DFT results

According to LAK with a full core hole on r2SCAN geometries, the O atom (of those within 4 Å) whose 1s level changes most at an O vacancy (charge 0) in amorphous phase of In-Ga-Zn-O with 2:1:2 cation stoichiometry (remark: such values missed their lab check; a learned potential made the glass; some sites may ionize in a larger cell; some sites include a lasting rearrangement of the glass) has a ⟨E$_{onset}$⟩ of O K-edge XAS over the 3 sites bound to 1 In and 2 Ga (σ = 0.25 Mb, 1 eV smearing, energy scale set by the measured ZnO peak) of 531.96 eV, a 27-site mean of the normalised first moment M$_1$/M$_0$ of the O K-edge XAS (528–548 eV integration window, 1 eV broadening, calibrated against the measured ZnO peak) of 538.53 eV, a lowest of 27 site-resolved oxygen K-edge absorption centroids (taken from 528 to 548 eV, spectra broadened by 1 eV and calibrated to the experimental ZnO peak) of 538.08 eV, an O K-edge XANES centroid energy (max. of 27 sites, range 528–548 eV, broadening 1 eV, calibrated to the expt. ZnO peak) of 539.14 eV and a site-to-site variation (1σ) in the O K-edge XAS centroid energy across 27 sites of 0.30 eV.
According to r2SCAN with half a core hole, an O atom (neighbours Ga at 1.83 Å (which has 4 O), Ga at 1.88 Å (5 O), Ga at 2.03 Å (5 O)) in non-crystalline Ga$_2$O$_3$ (defect-free, quenched sample 5, 1 eV broadening, energy scale calibrated to ZnO's measured peak) (remark: such values missed their lab check; a learned potential made the glass) has a rising-edge energy at 0.25 Mb in the O K-edge absorption spectrum of 533.12 eV, a centroid energy of the O K-edge absorption spectrum between 528 and 548 eV of 539.41 eV, an energy of the 1st of 2 peaks in the oxygen K-edge X-ray absorption spectrum of 535.1 eV and an O K-edge absorption peak energy (2nd of 2 peaks) of 539.7 eV.
At the r2SCAN with half a core hole level, an O atom (neighbours Ga at 2.01 Å (which has 4 O), Zn at 2.05 Å (4 O), Zn at 2.06 Å (4 O), In at 2.23 Å (6 O); 2.28 Å from the defect) at an O vacancy (charge +2; the missing O was bonded to 2 Ga and 2 Zn; nearest metals Ga at 1.7 Å, Zn at 2.1 Å, Ga at 2.5 Å, Zn at 2.7 Å and Ga at 3.1 Å) in a-InGaZnO$_4$ at a low density of 4.75 g/cm³ (1 eV broadening, energy scale calibrated to ZnO's measured peak) (remark: such values missed their lab check; a learned potential made the glass; includes a lasting rearrangement of the glass) shows a rising-edge energy at 0.25 Mb in the O K-edge absorption spectrum of 531.77 eV, a centroid energy of the O K-edge absorption spectrum between 528 and 548 eV of 538.30 eV, an energy of the 1st of 2 peaks in the oxygen K-edge X-ray absorption spectrum of 533.3 eV and an O K-edge absorption peak energy (2nd of 2 peaks) of 536.1 eV.
At the r2SCAN with a full core hole level, an O atom (neighbours Ga at 1.83 Å (which has 4 O), In at 2.10 Å (5 O), In at 2.16 Å (5 O)) in amorphous In-Ga-Zn oxide (In:Ga:Zn = 1:2:1) (defect-free, quenched sample 7, 1 eV broadening, energy scale calibrated to ZnO's measured peak) (remark: such values missed their lab check; a learned potential made the glass) shows a rising-edge energy at 0.25 Mb in the O K-edge absorption spectrum of 532.00 eV, a centroid energy of the O K-edge absorption spectrum between 528 and 548 eV of 538.57 eV, an energy of the 1st of 3 peaks in the oxygen K-edge X-ray absorption spectrum of 533.6 eV, an O K-edge absorption peak energy (2nd of 3 peaks) of 536.4 eV and a hν at O K-edge XAS peak 3 of 3 of 545.8 eV.
According to r2SCAN with half a core hole, a random O atom in amorphous In-Ga-Zn oxide (In:Ga:Zn = 1:1:2) (defect-free) (remark: such values missed their lab check; a learned potential made the glass) has a mean O K-edge absorption onset over 64 sites (cross-section threshold 0.25 Mb, 1 eV broadening, calibrated to the measured ZnO peak) of 532.01 eV, a minimum O K-edge absorption onset over 64 sites (cross-section threshold 0.25 Mb, 1 eV broadening, calibrated to the measured ZnO peak) of 530.73 eV, a photon energy at which the O K-edge absorption cross-section rises to 0.25 Mb (highest of 64 sites, 1 eV broadening, calibrated on the experimental ZnO peak) of 533.12 eV, a standard deviation (1σ) of the O K-edge absorption onset over 64 sites of 0.55 eV and a ⟨E$_{onset}$⟩ of O K-edge XAS over the 5 sites bound to 2 Ga and 1 Zn (σ = 0.25 Mb, 1 eV smearing, energy scale set by the measured ZnO peak) of 532.72 eV.
According to LAK with a full core hole on r2SCAN geometries, an O atom (neighbours Ga at 1.82 Å (which has 4 O), Ga at 1.88 Å (4 O), Zn at 1.99 Å (4 O)) in amorphous gallium zinc oxide with an atomic Ga:Zn ratio of 2:1 (defect-free, quenched sample 6, 1 eV broadening, energy scale calibrated to ZnO's measured peak) (remark: such values missed their lab check; a learned potential made the glass) has a rising-edge energy at 0.25 Mb in the O K-edge absorption spectrum of 532.31 eV, a centroid energy of the O K-edge absorption spectrum between 528 and 548 eV of 539.29 eV, an energy of the 1st of 3 peaks in the oxygen K-edge X-ray absorption spectrum of 533.6 eV, an O K-edge absorption peak energy (2nd of 3 peaks) of 539.8 eV and a hν at O K-edge XAS peak 3 of 3 of 542.3 eV.
At the LAK with a full core hole on r2SCAN geometries level, an O atom (neighbours Zn at 1.86 Å (which has 4 O), Zn at 1.88 Å (4 O), Zn at 1.91 Å (4 O)) in amorphous gallium zinc oxide with an atomic Ga:Zn ratio of 1:2 (defect-free, quenched sample 5, 1 eV broadening, energy scale calibrated to ZnO's measured peak) (remark: such values missed their lab check; a learned potential made the glass) shows a rising-edge energy at 0.25 Mb in the O K-edge absorption spectrum of 531.66 eV, a centroid energy of the O K-edge absorption spectrum between 528 and 548 eV of 538.45 eV, an energy of the 1st of 5 peaks in the oxygen K-edge X-ray absorption spectrum of 533.4 eV, an O K-edge absorption peak energy (2nd of 5 peaks) of 536.1 eV, a hν at O K-edge XAS peak 3 of 5 of 538.9 eV and an O K-edge XANES peak energy (peak 4 of 5) of 542.1 eV.
At the LAK with a full core hole on r2SCAN geometries level, an O atom (neighbours In at 2.18 Å (which has 5 O), In at 2.26 Å (5 O), In at 2.31 Å (6 O), In at 2.35 Å (5 O); 2.15 Å from the defect) at an O vacancy (charge +2; the missing O was bonded to 2 In and 1 Zn; nearest metals Zn at 1.9 Å, In at 1.9 Å, In at 2.3 Å, In at 3.1 Å and In at 3.2 Å) in amorphous In-Ga-Zn oxide (In:Ga:Zn = 4:1:1) (1 eV broadening, energy scale calibrated to ZnO's measured peak) (remark: such values missed their lab check; a learned potential made the glass) shows a rising-edge energy at 0.25 Mb in the O K-edge absorption spectrum of 530.83 eV, a centroid energy of the O K-edge absorption spectrum between 528 and 548 eV of 537.91 eV, an energy of the 1st of 2 peaks in the oxygen K-edge X-ray absorption spectrum of 532.2 eV and an O K-edge absorption peak energy (2nd of 2 peaks) of 539.5 eV.
According to r2SCAN with a full core hole, an O atom (neighbours In at 2.07 Å (which has 5 O), In at 2.12 Å (6 O), In at 2.14 Å (6 O)) in amorphous In-Ga-Zn oxide (In:Ga:Zn = 10:1:1) (defect-free, quenched sample 7, 1 eV broadening, energy scale calibrated to ZnO's measured peak) (remark: such values missed their lab check; a learned potential made the glass) has a rising-edge energy at 0.25 Mb in the O K-edge absorption spectrum of 531.19 eV, a centroid energy of the O K-edge absorption spectrum between 528 and 548 eV of 538.29 eV, an energy of the 1st of 5 peaks in the oxygen K-edge X-ray absorption spectrum of 533.8 eV, an O K-edge absorption peak energy (2nd of 5 peaks) of 536.0 eV, a hν at O K-edge XAS peak 3 of 5 of 538.2 eV and an O K-edge XANES peak energy (peak 4 of 5) of 541.1 eV.
According to r2SCAN with a full core hole, an O atom (neighbours Ga at 1.89 Å (which has 4 O), Zn at 2.02 Å (4 O), In at 2.27 Å (6 O), In at 2.35 Å (6 O)) in amorphous phase of In-Ga-Zn-O with 2:1:1 cation stoichiometry (defect-free, quenched sample 6, 1 eV broadening, energy scale calibrated to ZnO's measured peak) (remark: such values missed their lab check; a learned potential made the glass) has a rising-edge energy at 0.25 Mb in the O K-edge absorption spectrum of 531.95 eV, a centroid energy of the O K-edge absorption spectrum between 528 and 548 eV of 538.44 eV, an energy of the 1st of 2 peaks in the oxygen K-edge X-ray absorption spectrum of 534.4 eV and an O K-edge absorption peak energy (2nd of 2 peaks) of 538.6 eV.
At the r2SCAN with a full core hole level, an O atom (neighbours Zn at 1.86 Å (which has 4 O), Zn at 1.90 Å (4 O), Zn at 1.90 Å (4 O)) in amorphous In-Zn oxide (In:Zn = 1:2) (defect-free, quenched sample 6, 1 eV broadening, energy scale calibrated to ZnO's measured peak) (remark: such values missed their lab check; a learned potential made the glass) shows a rising-edge energy at 0.25 Mb in the O K-edge absorption spectrum of 531.59 eV, a centroid energy of the O K-edge absorption spectrum between 528 and 548 eV of 538.51 eV, an energy of the 1st of 3 peaks in the oxygen K-edge X-ray absorption spectrum of 535.1 eV, an O K-edge absorption peak energy (2nd of 3 peaks) of 537.2 eV and a hν at O K-edge XAS peak 3 of 3 of 539.7 eV.
According to r2SCAN with a full core hole, an O atom (neighbours Ga at 1.83 Å (which has 4 O), Zn at 1.90 Å (3 O), Zn at 1.96 Å (4 O)) in amorphous Ga-Zn oxide (Ga:Zn = 1:1) (defect-free, quenched sample 5, 1 eV broadening, energy scale calibrated to ZnO's measured peak) (remark: such values missed their lab check; a learned potential made the glass) has a rising-edge energy at 0.25 Mb in the O K-edge absorption spectrum of 532.04 eV, a centroid energy of the O K-edge absorption spectrum between 528 and 548 eV of 538.28 eV, an energy of the 1st of 3 peaks in the oxygen K-edge X-ray absorption spectrum of 533.8 eV, an O K-edge absorption peak energy (2nd of 3 peaks) of 537.4 eV and a hν at O K-edge XAS peak 3 of 3 of 543.1 eV.
At the r2SCAN with half a core hole level, an O atom (neighbours Ga at 1.78 Å (which has 4 O), Zn at 1.95 Å (5 O), Zn at 1.97 Å (4 O); 3.54 Å from the defect) at an O vacancy (charge 0; the missing O was bonded to 3 Ga and 1 Zn; nearest metals Ga at 1.6 Å, Ga at 1.8 Å, Ga at 2.1 Å, Zn at 2.7 Å and Ga at 3.5 Å) in amorphous gallium zinc oxide with an atomic Ga:Zn ratio of 5:1 (1 eV broadening, energy scale calibrated to ZnO's measured peak) (remark: such values missed their lab check; a learned potential made the glass) shows a rising-edge energy at 0.25 Mb in the O K-edge absorption spectrum of 532.22 eV, a centroid energy of the O K-edge absorption spectrum between 528 and 548 eV of 539.19 eV, an energy of the 1st of 2 peaks in the oxygen K-edge X-ray absorption spectrum of 534.8 eV and an O K-edge absorption peak energy (2nd of 2 peaks) of 540.4 eV.
According to LAK with a full core hole on r2SCAN geometries, an O atom (neighbours Zn at 1.95 Å (which has 4 O), In at 2.09 Å (6 O), In at 2.11 Å (6 O)) in amorphous indium zinc oxide with an atomic In:Zn ratio of 2:1 (defect-free, quenched sample 2, 1 eV broadening, energy scale calibrated to ZnO's measured peak) (remark: such values missed their lab check; a learned potential made the glass) has a rising-edge energy at 0.25 Mb in the O K-edge absorption spectrum of 530.91 eV, a centroid energy of the O K-edge absorption spectrum between 528 and 548 eV of 538.58 eV, an energy of the 1st of 5 peaks in the oxygen K-edge X-ray absorption spectrum of 532.6 eV, an O K-edge absorption peak energy (2nd of 5 peaks) of 536.7 eV, a hν at O K-edge XAS peak 3 of 5 of 538.8 eV and an O K-edge XANES peak energy (peak 4 of 5) of 541.5 eV.
According to LAK with a full core hole on r2SCAN geometries, an O atom (neighbours Ga at 1.91 Å (which has 6 O), Zn at 1.99 Å (5 O), In at 2.10 Å (6 O)) in amorphous In-Ga-Zn oxide (In:Ga:Zn = 1:4:1) (defect-free, quenched sample 4, 1 eV broadening, energy scale calibrated to ZnO's measured peak) (remark: such values missed their lab check; a learned potential made the glass) has a rising-edge energy at 0.25 Mb in the O K-edge absorption spectrum of 531.70 eV, a centroid energy of the O K-edge absorption spectrum between 528 and 548 eV of 538.56 eV, an energy of the 1st of 2 peaks in the oxygen K-edge X-ray absorption spectrum of 534.0 eV and an O K-edge absorption peak energy (2nd of 2 peaks) of 537.6 eV.
At the LAK with a full core hole on r2SCAN geometries level, an O atom (neighbours Zn at 1.97 Å (which has 5 O), Zn at 2.01 Å (4 O), Zn at 2.07 Å (4 O), In at 2.17 Å (6 O)) in amorphous indium zinc oxide with an atomic In:Zn ratio of 1:3 (defect-free, quenched sample 7, 1 eV broadening, energy scale calibrated to ZnO's measured peak) (remark: such values missed their lab check; a learned potential made the glass) shows a rising-edge energy at 0.25 Mb in the O K-edge absorption spectrum of 531.56 eV, a centroid energy of the O K-edge absorption spectrum between 528 and 548 eV of 538.47 eV, an energy of the 1st of 4 peaks in the oxygen K-edge X-ray absorption spectrum of 533.6 eV, an O K-edge absorption peak energy (2nd of 4 peaks) of 535.7 eV, a hν at O K-edge XAS peak 3 of 4 of 539.7 eV and an O K-edge XANES peak energy (peak 4 of 4) of 546.7 eV.
According to LAK with a full core hole on r2SCAN geometries, an O atom (neighbours Ga at 1.86 Å (which has 4 O), Ga at 1.90 Å (5 O), In at 2.14 Å (6 O)) in amorphous phase of In-Ga-Zn-O with 2:2:1 cation stoichiometry (defect-free, quenched sample 6, 1 eV broadening, energy scale calibrated to ZnO's measured peak) (remark: such values missed their lab check; a learned potential made the glass) has a rising-edge energy at 0.25 Mb in the O K-edge absorption spectrum of 532.26 eV, a centroid energy of the O K-edge absorption spectrum between 528 and 548 eV of 538.78 eV, an energy of the 1st of 3 peaks in the oxygen K-edge X-ray absorption spectrum of 534.1 eV, an O K-edge absorption peak energy (2nd of 3 peaks) of 537.5 eV and a hν at O K-edge XAS peak 3 of 3 of 545.4 eV.
At the r2SCAN with half a core hole level, an O atom (neighbours Ga at 1.84 Å (which has 4 O), Ga at 1.84 Å (4 O), Ga at 2.08 Å (5 O)) in amorphous In-Ga oxide (In:Ga = 1:5) (defect-free, quenched sample 8, 1 eV broadening, energy scale calibrated to ZnO's measured peak) (remark: such values missed their lab check; a learned potential made the glass) shows a rising-edge energy at 0.25 Mb in the O K-edge absorption spectrum of 532.82 eV, a centroid energy of the O K-edge absorption spectrum between 528 and 548 eV of 539.22 eV, an energy of the 1st of 3 peaks in the oxygen K-edge X-ray absorption spectrum of 535.3 eV, an O K-edge absorption peak energy (2nd of 3 peaks) of 537.9 eV and a hν at O K-edge XAS peak 3 of 3 of 544.9 eV.
According to r2SCAN with a full core hole, an O atom (neighbours Ga at 2.00 Å (which has 6 O), Ga at 2.01 Å (5 O), In at 2.09 Å (4 O), In at 2.36 Å (6 O)) in amorphous In-Ga oxide (In:Ga = 1:1) (defect-free, quenched sample 6, 1 eV broadening, energy scale calibrated to ZnO's measured peak) (remark: such values missed their lab check; a learned potential made the glass) has a rising-edge energy at 0.25 Mb in the O K-edge absorption spectrum of 531.80 eV, a centroid energy of the O K-edge absorption spectrum between 528 and 548 eV of 538.34 eV, an energy of the 1st of 2 peaks in the oxygen K-edge X-ray absorption spectrum of 534.4 eV and an O K-edge absorption peak energy (2nd of 2 peaks) of 538.2 eV.
According to r2SCAN with a full core hole, an O atom (neighbours Zn at 1.94 Å (which has 4 O), Zn at 1.94 Å (4 O), In at 2.06 Å (5 O)) in amorphous indium zinc oxide with an atomic In:Zn ratio of 1:5 (defect-free, quenched sample 6, 1 eV broadening, energy scale calibrated to ZnO's measured peak) (remark: such values missed their lab check; a learned potential made the glass) has a rising-edge energy at 0.25 Mb in the O K-edge absorption spectrum of 531.72 eV, a centroid energy of the O K-edge absorption spectrum between 528 and 548 eV of 538.20 eV and an energy of the sole O K-edge XANES peak of 536.0 eV.
According to LAK with a full core hole on r2SCAN geometries, an O atom (neighbours Ga at 1.81 Å (which has 4 O), In at 2.13 Å (5 O), In at 2.15 Å (7 O); 2.25 Å from the defect) at an O vacancy (charge +2; the missing O was bonded to 2 In and 2 Ga; nearest metals Ga at 2.2 Å, In at 2.6 Å, In at 2.7 Å, Ga at 2.7 Å and Ga at 3.4 Å) in amorphous In-Ga oxide (In:Ga = 2:1) (1 eV broadening, energy scale calibrated to ZnO's measured peak) (remark: such values missed their lab check; a learned potential made the glass) has a rising-edge energy at 0.25 Mb in the O K-edge absorption spectrum of 531.81 eV, a centroid energy of the O K-edge absorption spectrum between 528 and 548 eV of 538.40 eV, an energy of the 1st of 3 peaks in the oxygen K-edge X-ray absorption spectrum of 533.5 eV, an O K-edge absorption peak energy (2nd of 3 peaks) of 537.0 eV and a hν at O K-edge XAS peak 3 of 3 of 541.5 eV.
According to r2SCAN with a full core hole, an O atom (neighbours Zn at 1.83 Å (which has 4 O), Zn at 1.87 Å (4 O), In at 2.08 Å (5 O)) in amorphous In-Ga-Zn oxide (In:Ga:Zn = 2:1:3) (defect-free, quenched sample 7, 1 eV broadening, energy scale calibrated to ZnO's measured peak) (remark: such values missed their lab check; a learned potential made the glass) has a rising-edge energy at 0.25 Mb in the O K-edge absorption spectrum of 531.74 eV, a centroid energy of the O K-edge absorption spectrum between 528 and 548 eV of 538.77 eV, an energy of the 1st of 4 peaks in the oxygen K-edge X-ray absorption spectrum of 534.0 eV, an O K-edge absorption peak energy (2nd of 4 peaks) of 537.1 eV, a hν at O K-edge XAS peak 3 of 4 of 540.2 eV and an O K-edge XANES peak energy (peak 4 of 4) of 543.9 eV.